DFT results

According to r²SCAN+rVV10, NiAs-type CuSn has a shear modulus of elasticity of 44 GPa and a Young's modulus of elasticity of 114 GPa.

At the r²SCAN level, In$_3$PTe$_3$ in No. 8 shows a shear modulus of elasticity of 18 GPa and a Young's modulus of elasticity of 46 GPa.

At the r²SCAN+rVV10 level, Ti$_3$Tc$_2$Ag in No. 123 shows a shear modulus of elasticity of 66 GPa and a Young's modulus of elasticity of 176 GPa.

According to r²SCAN, ScPd$_7$Si$_2$ in No. 139 has a shear modulus of elasticity of 57 GPa and a Young's modulus of elasticity of 155 GPa.